First-principles data

hcp Pb (P63/mmc), (10-10) surface, 14.9 Å film by DFT (LDA) => WF 3.77 eV; vs experimental value: Pb (Fm-3m): work function = 4.18 eV
Fe2B (I4/mcm), (101) surface, 6.4 Å film by DFT (LDA) => WF 4.30 eV; vs experimental value: Fe2B (I4/mcm): work function = 3.3 eV
W2MoSi6 (C2/m), (001) surface, 8.9 Å film by DFT (r2SCAN) => WF 4.03 eV
HfTe2, 2D slab by DFT (r2SCAN) => WF 4.76 eV
RuRh (R-3m), (11-20) surface, 8.0 Å film by DFT-PBEsol => WF 4.48 eV
LiAg3 (I4/mmm), (100) surface, 6.0 Å film by WC => WF 4.05 eV
Si3CGe2 (Imm2), (100) surface, 5.5 Å film by DFT (LDA) => WF 5.05 eV
HfW (Pm-3m), (110) surface, 11.6 Å film by DFT-PBEsol => WF 4.41 eV
PbGeCTe (P3m1), 2D slab, 1 layer by DFT (LDA) (remark: doubtful) => WF 3.58 eV
Ni2GaSb (Pmn2_1), (100) surface, 3.7 Å film by DFT-PBE => WF 4.47 eV
Janus PtSSe (P3m1), sheet, 4 layers by DFT (LDA) (remark: doubtful) => WF 5.81 eV
Co2CuAl (C2/c), (001) surface, 4.1 Å film by DFT-PBEsol => WF 4.81 eV